compound & symmetry & case & functional & result \\
\hline
SrMg2InGe & I4mm & - & MS-B86bl & DOS within ~0.2 eV of E$_F$ 0.271 states/eV per atom \\
TaNb$_2$Ru & F-43m & - & optB88-vdW & DOS within ~0.2 eV of E$_F$ 0.626 states/eV per atom; mean Fermi velocity ⟨v$_F$⟩ 4.915 10⁵ m/s \\
BaIn$_2$TeSe$_3$ & C2 & -3% biaxial strain in the (100) plane, other dimensions held & rev-vdW-DF2 & ΔE vs. the undeformed cell 11.92 meV/atom; avg. in-plane stress (+ = tension) -2.062 GPa \\
Ge4C & R3m & - & r2SCAN+SOC & formation energy 0.49 eV atom⁻¹ \\